{"formula": "Sn3VO5", "sg": "Pmmn", "xc": "DFT (r2SCAN)", "D_calc [g cm⁻³]": 5.86, "E_hull (compound itself excluded from the hull) [meV/atom]": 38, "cohesive energy per atom [eV/atom]": 4.98}